Compound  Symmetry  System  Method  Conduction-band effective mass [m_0]
Al2AuCuSe4  I-4, tetragonal  under an applied pressure of 2 GPa  HSE06  0.15